- Mo(110)-(2×1)-O (θ = 1/2, 3-fold hollow sites), surface Mo atom (bonded to O, H and 10 Mo; 1.2 Å below the adsorbate-free surface's top heavy atom; one of 2 alike) beside adsorbed atomic H, coverage 0.89 per nm²: r2SCAN+rVV10 bonded Mo–O distance 2.05 Å, bonded Mo–H distance 2.08 Å, Mo-Mo bond length (min) 2.60 Å, d_max(Mo–Mo) 3.21 Å